{"formula": "Rb4Nb4SbO6(B2O5)3(BO3)", "sg": "P1", "xc": "DFT-r2SCAN", "density ρ [g/cc]": 3.75, "decomposition energy (negative if stable) [meV per atom]": 19, "E_coh per atom [eV atom⁻¹]": 6.18}
{"formula": "orthorhombic TiTaN3", "sg": "Cmcm, orthorhombic", "xc": "DFT-PBEsol", "bulk modulus K [GPa]": 284}
{"formula": "Cu2GeTeSe2", "sg": "Imm2", "xc": "DFT-r2SCAN", "bulk modulus K [GPa]": 63}
{"formula": "orthorhombic MnWO4", "sg": "Cmcm, orthorhombic", "case": "ion: H, by: interstitial, directions: 1", "xc": "a search for hops corrected in HSE06 (with a learned potential, which alone relaxed some or all structures)", "E_m (H_i, lowest-barrier path, HSE06) [eV]": 0.06}
{"formula": "orthorhombic Ra2CdO3", "sg": "Pnma, orthorhombic", "xc": "r²SCAN+rVV10", "cell volume per atom [Å^3/atom]": 19.8}
{"formula": "cubic Pt2In3Pb", "sg": "Pn-3m, cubic", "xc": "DFT-PBEsol", "cell volume per atom [Å^3/atom]": 22.5}
{"formula": "cubic Ba2HfTiO6", "sg": "Fm-3m, cubic", "case": "(210) surface plane", "xc": "DFT-r2SCAN", "surface energy [J m⁻²]": 1.29}
{"formula": "Fe3Te4", "sg": "C2/m", "xc": "DFT-r2SCAN", "remark": "the magnetic order is undecided", "net magnetic moment μ [μB/atom]": 0.00}
{"formula": "tetragonal Li4Ca2FeSiO8", "sg": "P-42m, tetragonal", "xc": "r²SCAN+U", "density ρ [g/cc]": 3.13, "decomposition energy (negative if stable) [meV per atom]": 52}
{"formula": "tetragonal LaAgAlTaO6", "sg": "P4/nmm, tetragonal", "xc": "DFT-r2SCAN", "density ρ [g/cc]": 7.90, "decomposition energy (negative if stable) [meV per atom]": 47, "E_coh per atom [eV atom⁻¹]": 6.48}
{"formula": "monoclinic Hg3Ga2S6", "sg": "P21, monoclinic", "xc": "DFT-r2SCAN", "hydrogenic donor ionization energy E_D [meV]": 14.3, "donor Bohr radius [Å]": 35.4, "static dielectric constant for point-charge screening": 14.3}
{"formula": "tetragonal Nb4N5", "sg": "I4/m, tetragonal", "case": "neutral vacancy on the nitrogen sublattice (V(N))", "xc": "DFT-r2SCAN", "total magnetic moment change ΔM upon vacancy formation [μ_B]": 0.00}